{"compound": "In2Al3As5", "space_group": "R3m", "system": "+1% biaxial strain in the (0001) plane", "method": "LAK", "hole effective mass (harmonic mean over directions) [m_e]": 0.230, "E(ε) − E(0) [meV per atom]": 2.259, "mean in-plane stress σ∥ (positive = tensile) [GPa]": 1.423}
{"compound": "tetragonal BaCuSeF", "space_group": "P4/nmm", "method": "WC", "hole effective mass (harmonic mean over directions) [m_e]": 0.690}